## Si, S–Pt complex (SSi–PtSi), charge 0, spin 1, about C3v symmetry, nucleus: Pt with 3 Si at 2.32 to 2.33 Å and 1 S at 2.42 Å, part of the defect and with the most spin
PBEsol on HSE06 geometries results
remark: transition-metal guests' couplings missed their lab check; the ground state is unsure; a mean over unlike nuclei or directions; not a gapped ground state in this method; sensitive to the k-mesh; much of the isotropic part may be the PAW potential's error; rough, as it's sensitive to the k-mesh; the orbital term is left out, and may be large
isotropic hfcc for ¹⁹⁵Pt: -61.0 MHz